Calculated properties

At the HSE06 level, AlAgCd2Te4 [I-42m] (keeping the Mg2AgAlTe4 lattice) shows a calculated direct gap E_g,dir of 1.842 eV. At the AFQMC level, BaKSb [F-43m] shows a cohesive energy (E_coh) of 2.807 eV/atom.